DFT results

With transition-state theory on rev-vdW-DF2//r²SCAN+rVV10 (no better than guessing on published processes), we obtain for the initial uptake of tris(dimethylamino)silane after the inhibitor (dimethylamino)trimethylsilane (100 Pa; a layer with a one-molecule gap in each cell wherever it stays) on clean Cu(111) surface versus an a-SiO₂ surface with 4.1 OH groups per nm² (under 10 Pa of precursor) (remark: this method missed its lab check on sticking probabilities; first steps on ideal surfaces, not a film's selectivity; one patch of a glass that a learned potential made; the slab has a lower form; this approach missed its lab check on selectivity; uptake on Cu(111) may be too high; uptake on SiO2 is rough) a log10 of the uptake rate on Cu(111) over that on SiO2 (150 °C) of 11.8 and a log10 of the uptake rate on Cu(111) over that on SiO2 (250 °C) of 9.9.